DFT-r2SCAN predicts that KLi5Sn2 [R-3m] has a volumetric mass density of 2.82 g/cm3, an E_compound − E_competing phases of 82 meV atom⁻¹, a crystal binding energy relative to isolated atoms of 2.22 eV per atom and a density of states at the Fermi energy of 0.62 per eV per atom.
r2SCAN+U gives Bi2NiFeO6 [R3] a magnetic moment of 0.00 μB per atom.
DFT-r2SCAN gives NbO2I [Ama2] a clamped-ion permittivity ε_∞ computed with the r2SCAN functional of 6.30.
DFT-HSE06 predicts that ZrSnSe4 [Cmc21] has a calculated smallest valence-to-conduction band separation at the same k-point of 1.08 eV.
a constant relaxation time in r2SCAN with spin-orbit coupling predicts that SrMgSbH [P3m1] (temperature: 600, doping: 20) has a Seebeck coefficient at 600 K and an electron concentration of 10²⁰ cm⁻³ in the constant relaxation time approximation of -223 uV/K and a CRTA Seebeck coefficient α at a p-type carrier density of 10²⁰ cm⁻³ and 600 K of 170 uV/K.
DFT-HSE06 gives SrHfP2 [R-3m] a calculated band-gap energy of 0.00 eV.
DFT-PBEsol predicts that YMg2 [I4/mmm] has a volumetric mass density of 3.01 g/cm3 and a density of states at the Fermi energy of 0.94 per eV per atom.
r2SCAN+U gives Cs2Ni(NO3)4 [P-1] a formation energy of -0.90 eV per atom.
r2SCAN with independent particles and HSE06's gap, at long wavelengths gives Cd3(SeO3)2(SeO4) [P21] a long-wavelength birefringence in the independent-particle approximation of 0.083 and an index of refraction n(λ → ∞) at the independent-particle level of 1.86.
r2SCAN, for one domain at 0 K gives Ca2MgAsN [Ima2] an unsigned longitudinal piezoelectric modulus d in the c direction of 11.5 pC/N.
DFT-r2SCAN gives MgMoPt [F-43m] a volumetric mass density of 9.50 g/cm3, an E_compound − E_competing phases of 589 meV atom⁻¹, a crystal binding energy relative to isolated atoms of 4.36 eV per atom and a density of states at the Fermi energy of 0.36 per eV per atom.
DFT-r2SCAN gives SrZnO2 [Pnma] a formation energy of -2.32 eV per atom.
r2SCAN+rVV10 predicts that Na2LiAlF6 [Ibca] has a low-frequency dielectric constant of 8.9.
DFT-r2SCAN gives Li2Zn2SiTe5 [C2] a largest principal effective mass of holes of 2.70 m_e, an energy separation to the next band at the valence band maximum of 0.15 eV, a minimum energy separation to the next conduction band for states near the CBM of 0.65 eV and a minimum splitting between the top two valence bands near the VBM of 0.09 eV.
DD-RSH-CAM with spin-orbit coupling predicts that Pb2SnBr6 [C2/m] has a calculated band-gap energy of 2.72 eV.
r2SCAN, of the electrons alone predicts that BaHgI2 [Fm-3m] has a double refraction of 0.000 and a real part of the refractive index of 2.302.
DFT-HSE06 predicts that CaMg2P2 [P-3m1] has a calculated smallest valence-to-conduction band separation at the same k-point of 3.19 eV.
r2SCAN+rVV10 gives Ca2Bi [I4/mmm] a magnetic moment of 0.00 μB per atom.
DFT-r2SCAN gives ScNi2Si2 [I4/mmm] a net transport spin polarization along the majority-spin direction of 0.0 %, a minimum plasma frequency over all directions of 4.42 eV, a maximum directional plasma frequency ω_p,max of 6.16 eV, a ρλ of 9.2 10⁻¹⁶ Ω m², a best-axis ρλ product of 6.6 10⁻¹⁶ Ω m² and a worst-axis ρλ product of 11.4 10⁻¹⁶ Ω m².
r2SCAN+rVV10 predicts that Cs5AcTe8 [I-4] has an atomic volume of 47.9 Å³ per atom.
r2SCAN+rVV10 gives LiCrSn2Se6 [P-31m] a volumetric mass density of 5.36 g/cm3, an E_compound − E_competing phases of 15 meV atom⁻¹ and a crystal binding energy relative to isolated atoms of 3.56 eV per atom.
DFT-r2SCAN gives RuP6S2 [C2/m] an atomic volume of 18.0 Å³ per atom.
HSE06 with spin-orbit coupling predicts that CdAlSbTe [R3m] has a calculated band-gap energy of 1.44 eV.
DFT-r2SCAN gives ScBe4P4 [P-3m1] a resistivity ρ at 300 K of 43.9 uOhm cm.